Calculations on the conversion of adsorbed CCHCHCHCHCC and adsorbed oxygen into adsorbed CCHCHCCHCC and adsorbed OH on Mo(110) with RPBE//rev-vdW-DF2 yield an E_a relative to separately adsorbed reactants of 1.69 eV.

Calculations on the reaction Rh(cod)* + O* → Rh* + cyclo[CH(O)CH2CH2CHCHCH2CH2CH]* on Rh(111) (cod: 1,5-cyclooctadiene) with optB88-vdW//rev-vdW-DF2 (remark: the same calculation in rev-vdW-DF2 missed its lab check; a much lower path may exist; only an estimate, as no saddle converged) yield an E_a relative to separately adsorbed reactants of 2.49 eV.

Calculations on the conversion of adsorbed CCHCH(O)CHCC and adsorbed oxygen into adsorbed CCHCH(O)CCC and adsorbed OH on Ru(101̄1) with RPBE//rev-vdW-DF2 (remark: the barrier may be too low, as DFT didn't follow the whole path) yield an E_a relative to separately adsorbed reactants of 1.81 eV.